| Formula | Space group | System | Method | Remark | Result |
|---|---|---|---|---|---|
| Al1 C1 Ta2 | P63/mmc | substitutional silver on the tantalum site | PBEsol on r2SCAN geometries | not checked against measurements | Ag impurity formation energy, referenced to bulk Ag and bulk Ta 3.17 eV |
| N3 Nb4 | I4/mmm | interstitial fluorine, ground-state site, F source: HF, by-product: H2 | PBEsol on rescaled r2SCAN geometries | not checked against measurements; the lowest interstitial has a host atom off its site, which may take a high barrier to reach | solution energy without ZPE correction 1.81 eV; heat of solution with the ZPE correction calculated in r2SCAN 1.74 eV |
| C1 Ta2 | P-3m1 | V_Ta–F complex, F coordinated by 3 Ta, vacancy formation energy included, F from HF releasing H2, removed Ta referenced to elemental Ta | PBEsol on rescaled r2SCAN geometries | not checked against measurements | solution energy without ZPE correction 4.78 eV; heat of solution with the ZPE correction calculated in r2SCAN 4.73 eV |
| Al1 Sc1 | Pm-3m | substitutional cadmium on the scandium site | RPBE on r2SCAN geometries | not checked against measurements | Cd impurity formation energy, referenced to bulk Cd and bulk Sc 1.18 eV |